Computed values

According to r²SCAN, Nb5Na3O10 [Amm2] has a density of 5.14 g/cm³, a cohesive energy of 6.10 eV/atom and a states at Fermi level of 0.30 per eV per atom.

At the r²SCAN level, MnCoGe [P-62m] shows a density of 7.86 g/cm³, a cohesive energy of 4.18 eV/atom and a states at Fermi level of 0.268 per eV per atom.

At the r²SCAN level, LuSrO2F [P-3m1] shows a density of 7.24 g/cm³, an energy above competing phases of 117 meV/atom and a cohesive energy of 6.24 eV/atom.

At the GGA-PBE level, ZrOSe [Pnma] shows a density of 6.13 g/cm³, an energy above competing phases of 128 meV/atom and a cohesive energy of 6.24 eV/atom.

At the r²SCAN+rVV10 level, Sc2CF2 [P21/m] shows a density of 3.79 g/cm³ and a cohesive energy of 6.29 eV/atom.

According to r²SCAN, ZnSi2P2 [I41/amd] has a density of 3.17 g/cm³, an energy above competing phases of 67 meV/atom and a cohesive energy of 3.77 eV/atom.

At the r²SCAN level, VNaN2 [P4/nmm] shows a density of 3.35 g/cm³, an energy above competing phases of 11 meV/atom and a cohesive energy of 4.73 eV/atom.

At the r²SCAN+U level, FeNi2SbO6 [R3] shows a density of 6.16 g/cm³.

According to GGA-PBE, LiNb2O4 [Pnnm] has a density of 5.30 g/cm³, a cohesive energy of 6.40 eV/atom and a states at Fermi level of 0.51 per eV per atom.

At the GGA-PBE level, EuLaLiTe3 [Cmcm] shows a density of 5.76 g/cm³, an energy above competing phases of 47 meV/atom and a cohesive energy of 3.96 eV/atom.

At the r²SCAN+U level, Pt3CoO6 [Cmmm] shows a density of 10.99 g/cm³.

According to r²SCAN+rVV10, CdCs2Te4 [I-42d] has a density of 4.64 g/cm³, an energy above competing phases of 61 meV/atom and a cohesive energy of 2.60 eV/atom.

At the r²SCAN level, PdZrP [Pnma] shows a density of 7.95 g/cm³, an energy above competing phases of 27 meV/atom, a cohesive energy of 5.55 eV/atom and a states at Fermi level of 0.45 per eV per atom.

At the r²SCAN+rVV10 level, DyLiS2 [R-3m] shows a density of 4.80 g/cm³ and an energy above competing phases of 30 meV/atom.

At the r²SCAN+rVV10 level, NaH2P3O6F6 [C2/c] shows a density of 2.27 g/cm³ and a cohesive energy of 4.55 eV/atom.

According to GGA-PBE, zinc indium sulfide [C2/m] has a density of 4.70 g/cm³, an energy above competing phases of 122 meV/atom and a cohesive energy of 3.09 eV/atom. In experiments on ZnIn2S4 ((III)a layered polytype, R3m), the density is 4.42 g/cm³.

According to r²SCAN+U, V5F12 [P2] has a density of 3.87 g/cm³.

According to r²SCAN, Co7Pt [Fm-3m] has a density of 10.90 g/cm³, a cohesive energy of 4.85 eV/atom and a states at Fermi level of 0.809 per eV per atom.

According to GGA-PBE, Rb2LiCuBr4 [Fddd] has a density of 3.53 g/cm³, an energy above competing phases of 18 meV/atom and a cohesive energy of 2.86 eV/atom.

At the r²SCAN+rVV10 level, Cs2Zn3TeS3 [Cc] shows a density of 4.60 g/cm³, an energy above competing phases of 27 meV/atom and a cohesive energy of 3.12 eV/atom.

According to r²SCAN, Ta5W2Re [I4/mmm] (no spin) has a density of 17.91 g/cm³ and a states at Fermi level of 0.859 per eV per atom.

According to r²SCAN+U, Fe3Na5O8 [C2/m] has a density of 3.99 g/cm³.

According to r²SCAN, lithium pertechnetate [Fd-3m] has a density of 3.49 g/cm³, an energy above competing phases of 51 meV/atom and a cohesive energy of 4.94 eV/atom.

According to r²SCAN, BaZn(CO3)2 [R-3m] has a density of 4.38 g/cm³, an energy above competing phases of 30 meV/atom and a cohesive energy of 5.56 eV/atom.